transition-state theory on r²SCAN+rVV10 run on amorphous SiO2 with 4.1 OH per nm², NH3 adsorbed on a full inhibitor layer of acetic acid (bound by AcOH + OH* → C2H3O2* + H2O; 3.4 per nm²), 1.45 nm² cell, gas at 10 Pa (remark: this method missed its lab check on layers' densities and losses; one patch of a glass that a learned potential made; the slab has a lower form) finished: log10 of the equilibrium fractional coverage by the intact molecule, ignoring reactions (250 °C) = -6.7
transition-state theory on optB88-vdW//r²SCAN+rVV10 run on amorphous HfO2 with 6.7 OH per nm², thiophene adsorbed, 1.19 nm² cell, gas at 10 Pa (remark: not checked against measurements; one patch of a glass that a learned potential made) finished: log10 of the equilibrium fractional coverage by the intact molecule, ignoring reactions (250 °C) = -4.6
transition-state theory on rev-vdW-DF2//r²SCAN+rVV10 run on amorphous Al2O3 with 7.2 OH/nm², Mo(CO)6 adsorbed on a full inhibitor layer of hexafluoroacetylacetone (enol) (bound by Hhfac + OH* → C5HO2F6* + H2O; 2.7 per nm²), 1.11 nm² cell, gas at 10 Pa (remark: not checked against measurements; one patch of a glass that a learned potential made; the slab has a lower form; with estimated vibrations) finished: log10 of the equilibrium fractional coverage by the intact molecule, ignoring reactions (250 °C) = -9.4
transition-state theory on r²SCAN+rVV10 run on a-Si3N4 with an areal density of 4.3 per nm² for NH2 and 4.3 per nm² for NH, HfCl4 adsorbed on a full inhibitor layer of trichloro(propyl)silane (bound by Si(nPr)Cl3 + H* → SiC3H7Cl2* + HCl; 2.6 per nm²), 1.16 nm² cell, gas at 10 Pa (remark: not checked against measurements; one patch of a glass that a learned potential made; the slab has a lower form; with estimated vibrations) finished: log10 of the equilibrium fractional coverage by the intact molecule, ignoring reactions (250 °C) = -8.4